Computed values

We ran rev-vdW-DF2 on an ordered monolayer of the carboxylic acid C13H10O2 (R-COOH → RCOO* + ½ H2, R = biphenyl-4-yl) on clean tantalum (110) surface (remark: not checked against measurements; a small difference, which magnifies errors; at one density or more, a carboxylate has bent over, and binds through its carbon too) and found that its reaction energy per additional molecule as coverage goes from 3.72 to 4.35 nm⁻² (negative if favourable) is -3.5 eV and its reaction energy per additional molecule as coverage goes from 4.35 to 5.21 nm⁻² (negative if favourable) is -0.6 eV.